Calculated properties

Within r2SCAN and r2SCAN+rVV10, Mg2TeS [R3m, #160] (remark: signs depend on the cell's orientation) is found to have a bare electronic contribution to r13 of 0.61 pm/V, a bare electronic contribution to r33 of -0.98 pm/V, a bare electronic contribution to r51 of 0.62 pm/V and a bare electronic contribution to r22 of 0.58 pm/V. CaSb2F12 [C2, #5] was studied in r2SCAN and r2SCAN+rVV10 (remark: signs depend on the cell's orientation), where its bare electronic contribution to r61 equals -0.15 pm/V, its bare electronic contribution to r22 equals 0.15 pm/V, its bare electronic contribution to r12 equals -0.15 pm/V, its bare electronic contribution to r41 equals 0.00 pm/V, its bare electronic contribution to r52 equals 0.00 pm/V and its bare electronic contribution to r32 equals 0.00 pm/V. Within r2SCAN and r2SCAN+rVV10, Hg3Se2Cl2 [I213, #199] (remark: signs depend on the cell's orientation) is found to have a bare electronic contribution to r41 of 0.10 pm/V. Within r²SCAN, BaGaAlO4 [C2] (remark: signs depend on the cell's orientation) is found to have a bare electronic contribution to r32 of -0.51 pm/V, a bare electronic contribution to r43 of -0.50 pm/V, a bare electronic contribution to r61 of 0.19 pm/V, a bare electronic contribution to r22 of 0.23 pm/V, a bare electronic contribution to r52 of 0.16 pm/V and a bare electronic contribution to r41 of 0.15 pm/V. MgGaAlTe2Se2 [C2, #5] was studied in r2SCAN and r2SCAN+rVV10 (remark: signs depend on the cell's orientation), where its bare electronic contribution to r43 equals 2.83 pm/V, its bare electronic contribution to r61 equals -3.35 pm/V, its bare electronic contribution to r12 equals -3.45 pm/V, its bare electronic contribution to r32 equals 2.84 pm/V, its bare electronic contribution to r22 equals -0.50 pm/V and its bare electronic contribution to r52 equals -0.23 pm/V. Within r²SCAN, CdZnS2 [Pmn21, #31] (remark: signs depend on the cell's orientation) is found to have a bare electronic contribution to r33 of 1.73 pm/V, a bare electronic contribution to r13 of -0.76 pm/V, a bare electronic contribution to r23 of -0.72 pm/V, a bare electronic contribution to r51 of -0.74 pm/V and a bare electronic contribution to r42 of -0.73 pm/V. Within r²SCAN, GeNb2O6 [Cc, #9] (remark: signs depend on the cell's orientation) is found to have a bare electronic contribution to r13 of 0.59 pm/V, a bare electronic contribution to r53 of 0.63 pm/V, a bare electronic contribution to r11 of 0.27 pm/V, a bare electronic contribution to r51 of 0.64 pm/V, a bare electronic contribution to r62 of 0.20 pm/V and a bare electronic contribution to r42 of -0.08 pm/V. kurgantaite (SrCaB5O9Cl·H2O) was studied in r²SCAN (remark: signs depend on the cell's orientation), where its bare electronic contribution to r42 equals 0.21 pm/V, its bare electronic contribution to r12 equals -0.17 pm/V, its bare electronic contribution to r62 equals -0.25 pm/V, its bare electronic contribution to r51 equals 0.37 pm/V, its bare electronic contribution to r32 equals -0.08 pm/V and its bare electronic contribution to r13 equals 0.36 pm/V. Ag3CrO4F [P-43m, #215] was studied in r²SCAN (remark: signs depend on the cell's orientation), where its bare electronic contribution to r41 equals -1.73 pm/V. Within r²SCAN, Ba3La4O9 [R3, #146] (remark: signs depend on the cell's orientation) is found to have a bare electronic contribution to r11 of 0.69 pm/V, a bare electronic contribution to r33 of -0.17 pm/V, a bare electronic contribution to r22 of 0.07 pm/V, a bare electronic contribution to r13 of 0.03 pm/V, a bare electronic contribution to r51 of 0.03 pm/V and a bare electronic contribution to r41 of 0.00 pm/V. CuMg2InS4 [I-42m, #121] was studied in r²SCAN (remark: signs depend on the cell's orientation), where its bare electronic contribution to r63 equals 0.63 pm/V and its bare electronic contribution to r41 equals 0.70 pm/V. Within r²SCAN, Lu2(CN2)3 [R32, #155] (remark: signs depend on the cell's orientation) is found to have a bare electronic contribution to r11 of -1.78 pm/V and a bare electronic contribution to r41 of 0.00 pm/V. Within r²SCAN, Cs2LiVO4 [Cmc21] (remark: signs depend on the cell's orientation) is found to have a bare electronic contribution to r13 of -1.33 pm/V, a bare electronic contribution to r51 of -1.34 pm/V, a bare electronic contribution to r33 of 0.94 pm/V, a bare electronic contribution to r23 of 0.35 pm/V and a bare electronic contribution to r42 of 0.35 pm/V. CuInGeS4 [I-4, #82] was studied in r²SCAN (remark: signs depend on the cell's orientation), where its bare electronic contribution to r51 equals -3.67 pm/V, its bare electronic contribution to r13 equals -3.73 pm/V, its bare electronic contribution to r41 equals -1.84 pm/V and its bare electronic contribution to r63 equals -1.87 pm/V. Within r²SCAN, BaAg2SnS4 [I222, #23] (remark: signs depend on the cell's orientation) is found to have a bare electronic contribution to r41 of 1.07 pm/V, a bare electronic contribution to r52 of 1.01 pm/V and a bare electronic contribution to r63 of 0.90 pm/V. LaY3V4O16 [C222, #21] was studied in r²SCAN (remark: signs depend on the cell's orientation), where its bare electronic contribution to r41 equals -0.08 pm/V, its bare electronic contribution to r52 equals -0.07 pm/V and its bare electronic contribution to r63 equals -0.07 pm/V. chalcopyrite LiGaTe2 was studied in r2SCAN and r2SCAN+rVV10 (remark: signs depend on the cell's orientation), where its bare electronic contribution to r63 equals -4.60 pm/V and its bare electronic contribution to r41 equals -4.25 pm/V. SrHgGeSe4 [Ama2, #40] was studied in r2SCAN and r2SCAN+rVV10 (remark: signs depend on the cell's orientation), where its bare electronic contribution to r33 equals -0.85 pm/V, its bare electronic contribution to r23 equals 2.67 pm/V, its bare electronic contribution to r13 equals -1.95 pm/V, its bare electronic contribution to r42 equals 2.13 pm/V and its bare electronic contribution to r51 equals -1.36 pm/V. Zn3MoN4 [Pmn21, #31] was studied in r²SCAN (remark: signs depend on the cell's orientation), where its bare electronic contribution to r51 equals -1.31 pm/V, its bare electronic contribution to r13 equals -1.38 pm/V, its bare electronic contribution to r33 equals 1.87 pm/V, its bare electronic contribution to r23 equals -1.43 pm/V and its bare electronic contribution to r42 equals -1.31 pm/V. Within r²SCAN, laffittite (AgHgAsS3) (remark: signs depend on the cell's orientation) is found to have a bare electronic contribution to r13 of -1.62 pm/V, a bare electronic contribution to r11 of -1.85 pm/V, a bare electronic contribution to r51 of -1.70 pm/V, a bare electronic contribution to r21 of 2.31 pm/V, a bare electronic contribution to r53 of -0.73 pm/V and a bare electronic contribution to r62 of 2.50 pm/V. AgCd2InS4 [I-42m, #121] was studied in r2SCAN and r2SCAN+rVV10 (remark: signs depend on the cell's orientation), where its bare electronic contribution to r63 equals 1.44 pm/V and its bare electronic contribution to r41 equals 1.46 pm/V. Ag4HfTe4 [I-42m, #121] was studied in r2SCAN and r2SCAN+rVV10 (remark: signs depend on the cell's orientation), where its bare electronic contribution to r41 equals -1.22 pm/V and its bare electronic contribution to r63 equals -1.22 pm/V. ZnGaAlTeSe3 [P1, #1] was studied in r2SCAN and r2SCAN+rVV10 (remark: signs depend on the cell's orientation), where its bare electronic contribution to r63 equals -2.88 pm/V, its bare electronic contribution to r41 equals -2.83 pm/V, its bare electronic contribution to r52 equals -2.82 pm/V, its bare electronic contribution to r11 equals -0.58 pm/V, its bare electronic contribution to r23 equals -0.60 pm/V and its bare electronic contribution to r53 equals -0.41 pm/V. Within r²SCAN, MgTiSiO5 [Cc, #9] (remark: signs depend on the cell's orientation) is found to have a bare electronic contribution to r33 of -2.10 pm/V, a bare electronic contribution to r53 of 0.83 pm/V, a bare electronic contribution to r31 of 0.80 pm/V, a bare electronic contribution to r13 of -0.84 pm/V, a bare electronic contribution to r51 of -0.78 pm/V and a bare electronic contribution to r11 of 0.09 pm/V. Within r²SCAN, K5ThF9 [Cmc21, #36] (remark: signs depend on the cell's orientation) is found to have a bare electronic contribution to r33 of -0.11 pm/V, a bare electronic contribution to r13 of 0.06 pm/V, a bare electronic contribution to r42 of 0.04 pm/V, a bare electronic contribution to r23 of 0.04 pm/V and a bare electronic contribution to r51 of 0.06 pm/V. Within r²SCAN, ZnIn2GeO6 [R3] (remark: signs depend on the cell's orientation) is found to have a bare electronic contribution to r13 of -0.24 pm/V, a bare electronic contribution to r33 of 0.33 pm/V, a bare electronic contribution to r51 of -0.26 pm/V, a bare electronic contribution to r11 of -0.33 pm/V, a bare electronic contribution to r22 of -0.12 pm/V and a bare electronic contribution to r41 of 0.00 pm/V. stillwellite-type PrGeBO5 [P31, #144] was studied in r²SCAN (remark: signs depend on the cell's orientation), where its bare electronic contribution to r22 equals -0.21 pm/V, its bare electronic contribution to r51 equals -0.20 pm/V, its bare electronic contribution to r33 equals 0.32 pm/V, its bare electronic contribution to r11 equals -0.36 pm/V, its bare electronic contribution to r41 equals 0.00 pm/V and its bare electronic contribution to r13 equals -0.21 pm/V. BiTaO4 [Pnc2, #30] was studied in r²SCAN (remark: signs depend on the cell's orientation), where its bare electronic contribution to r51 equals 0.60 pm/V, its bare electronic contribution to r33 equals 0.29 pm/V, its bare electronic contribution to r23 equals 0.16 pm/V, its bare electronic contribution to r13 equals 0.48 pm/V and its bare electronic contribution to r42 equals 0.18 pm/V. Within r²SCAN, Mg2ZnAs2 [P3m1] (remark: signs depend on the cell's orientation) is found to have a bare electronic contribution to r33 of -0.92 pm/V, a bare electronic contribution to r22 of -0.38 pm/V, a bare electronic contribution to r51 of -0.09 pm/V and a bare electronic contribution to r13 of -0.09 pm/V. Within r²SCAN, ZnSnP2 [P-4m2, #115] (remark: signs depend on the cell's orientation) is found to have a bare electronic contribution to r51 of 3.24 pm/V and a bare electronic contribution to r13 of 3.29 pm/V. Within r²SCAN, InGa2N3 [Cmc21, #36] (remark: signs depend on the cell's orientation) is found to have a bare electronic contribution to r33 of 0.07 pm/V, a bare electronic contribution to r13 of 0.05 pm/V, a bare electronic contribution to r23 of -0.28 pm/V, a bare electronic contribution to r51 of 0.05 pm/V and a bare electronic contribution to r42 of -0.28 pm/V. Within r2SCAN and r2SCAN+rVV10, SrAs [P-62m, #189] (remark: signs depend on the cell's orientation) is found to have a bare electronic contribution to r11 of 0.44 pm/V.